Formula	Case	Functional	Remark	Switching barrier [meV per formula unit]
wurtzite AlN alloyed with Ca and Sn at 4.17% and 4.17% of the cation sites, respectively	fully relaxed, one Al44Ca2Sn2N48 SQS, lowest unconstrained polarization switching pathway found for 48 f.u.	r²SCAN+rVV10	not checked against measurements	84.9
polar orthorhombic Hf0.5Zr0.5O2 (space group Pca2₁)	(101) epitaxial film, +2% biaxial strain, alloy modeled by one Hf16Zr16O64 SQS, polarization reversal of 32 formula units along the lowest path found without constraints	r²SCAN+rVV10	not checked against measurements; its saddle is one of uniform reversal	41.8